First-principles data

Sc3TaCo4 (#123), neutral Ta antisite on the Co site (Ta_Co) (8-fold site), 32-site supercell, all Δμ = 0 relative to the elemental phases by r²SCAN -> ΔEf 2.97 eV
MnPt3O8 (#166), 2D sheet, 2-layer by LDA (remark: not the ground state) -> electron affinity 6.45 eV
MgCu2Se2 (#166), (11-20) face, 11.7 Å thick film by MACE-MPA-0 (machine-learned potential) -> surface energy γ 0.40 J m-2
CuPtSb (#64) by HSE -> theoretical Eg 0.00 eV
MnRh2TeO8 (P2/m), neutral O vacancy (next to 2 Rh and 1 Te), 24-atom cell by HSE12s -> net spin magnetization integrated over the cell 6 μ_B, maximum site-projected spin moment 2.951 μ_B
Ag3Zn3Ga2 (#12), (010) face, 8.5 Å thick film by r2SCAN+SOC (remark: doubtful: it includes the strain energy of another functional's geometry) -> surface energy γ 0.87 J m-2
Na2CdSiS4 (#121) by HSEsol -> volume per atom 20.3 A^3/atom
Na10SrSn12 (#217), neutral Na vacancy (V_Na) (16-fold site), 46-site supercell, all Δμ = 0 relative to the elemental phases by GGA-PBEsol -> ΔEf 1.68 eV
Ca2Zn7Ga (#115) by r²SCAN (remark: doubtful: the k-mesh, or the interpolation on it, may be too coarse) -> lattice parameter along the a axis 4.220 Å, lattice constant c 10.45 Å
BaLaPSe (#160) by HSE -> elastic stiffness coefficient c44 38.59 GPa, Poisson's ratio νH in the Hill approximation 0.247, polycrystalline longitudinal elastic wave velocity vl 4.393 km s⁻¹, transverse wave speed cT in a polycrystalline solid 2.546 km s⁻¹, ΘD (elastic) 265.4 K
Mn3Co2IrSi6 (#12) by r²SCAN -> crystal density 8.181 g/cc, average nearest-neighbor distance 2.376 Å, lattice parameter along the a axis 7.971 Å, length of lattice vector b 5.547 Å, lattice constant c 6.193 Å, cell angle beta (conventional cell) 107.4 °
LiSnAs (R-3m), (10-11) surface, 14.4 Å film by HSE -> theoretical Eg 0.71 eV
Ti4Ru5Ge (#123), (101) face, 9.0 Å thick film by GGA-PBEsol -> average DOS within approximately ±0.2 eV of the Fermi level 0.509 states/eV per atom
Ni2GeO4 (Fd-3m) by HSE -> theoretical max. energy gap near EF 3.781 eV, theoretical energy separation between the highest filled and lowest empty states 3.781 eV, maximum site-projected spin moment 1.740 μ_B; vs expt.: ordered moment = 2.2 μB (spinel, for Ni, neutron diffraction)
Ta6Mo6S11NSe12, sheet by r²SCAN -> average DOS within approximately ±0.4 eV of the Fermi level 0.432 states/eV per atom
B2 PdCu by GGA-PBEsol -> average DOS within approximately ±0.4 eV of the Fermi level 1.117 states/eV per atom
YGaF6 (#225), (001) face, 4.1 Å thick film by HSE -> surface energy γ 0.76 J m-2
NiGa5 (I4/mcm), Pt substituting for Ni, 1 in 4 by vdW-DF3-opt2 (remark: doubtful) -> average DOS within approximately ±0.4 eV of the Fermi level 0.263 states/eV per atom
Sr4PbSe5 (#87), (100) face, 14.7 Å thick film by BEEF-vdW -> electron affinity 2.56 eV
Ge3Se2Te (#11), (010) face, 4.0 Å thick film by GGA-PBEsol -> electron affinity 3.82 eV
Ti2AlSn (P4/mmm), Mo substituting for Ti, 1 in 16 by OFR2 (remark: doubtful: it includes the strain energy of another functional's geometry) -> substitutional energy 0.94 eV
alpha-UH2O4, N incorporated on the O sublattice (N_O) (2-fold site), 1 out of 24 by SevenNet-0 (machine-learned potential) -> substitutional energy 4.86 eV
ScZr3O (#221), Bi incorporated on the Sc sublattice (Bi_Sc), 1 out of 8 by r²SCAN (remark: doubtful) -> substitutional energy 0.08 eV
LaOBr, thin (101)-oriented layer, about 14 Å thick, with yttrium in place of the outermost lanthanum by HSE -> ionization potential 5.63 eV
IrSbP (#14), (001) face, 8.6 Å thick film by TASK -> theoretical Eg 0.00 eV
CaAuAl (Pnma), neutral Ca vacancy, 24-atom cell, from the pure elements by BEEF-vdW (remark: doubtful: it includes the strain energy of another functional's geometry) -> ΔEf 2.04 eV
Y2FeIr4P3 (#115), Ni incorporated on the Fe sublattice (Ni_Fe), 1 out of 4 by GGA-PBEsol -> average DOS within approximately ±0.4 eV of the Fermi level 0.388 states/eV per atom, near-EF spin polarization 4.52 %, net spin magnetization integrated over the cell 7.689 μ_B, maximum site-projected spin moment 2.342 μ_B
Zr2O (#136), (001) face, 6.5 Å thick film by vdW-DF3-opt2 (remark: doubtful: it includes the strain energy of another functional's geometry) -> surface energy γ 2.00 J m-2
Ir2PtNiAl4 (#99), Co incorporated on the Ir sublattice (Co_Ir) (8-fold site), 1 out of 8 by GGA-PBEsol -> average DOS within approximately ±0.4 eV of the Fermi level 0.314 states/eV per atom
TiAg2Al, thin (110)-oriented layer, thickness ≈ 8 Å by vdW-DF-C09 -> E_vac − EF 4.09 eV
Fe2ZrSi2 (#139), (100) face, 7.6 Å thick film by optB88-vdW -> magnetization M 0.23 μB/atom
LaAlGe2 (P-3m1) by LDA -> ΔHf -0.57 eV per atom